Computed values

Within Boltzmann equation in r²SCAN, Y2O4 (space group C2/m) is found to have a r2SCAN BTE coherent share of κ_lat at 600 K of 4.30 %, a ratio of maximum to minimum directional lattice thermal conductivity at 600 K from the Boltzmann transport equation with the r2SCAN functional of 1.20, a worst-direction phonon thermal conductivity k_ph at 600 K (Boltzmann transport, r2SCAN) of 7.13 W m-1 K-1, a ⟨Γ/ω⟩ (phonon BTE, r2SCAN, 600 K) of 3.12 % and an average κ_L (r2SCAN, 600 K) of 8.03 W m-1 K-1.